When CdCuF₄ (space group I4/mcm, #140) is calculated with r2SCAN+U, the mean Bader charge on copper atoms is 1.42 e, the mean Bader charge on cadmium atoms is 1.55 e and the mean Bader charge on fluorine atoms is -0.74 e. We ran r2SCAN on NaGa(TeO3)2 (space group Pbca) and found that its mean Bader charge on sodium atoms is 0.90 e, its mean Bader charge on gallium atoms is 2.04 e, its mean Bader charge on tellurium atoms is 2.36 e and its mean Bader charge on oxygen atoms is -1.28 e.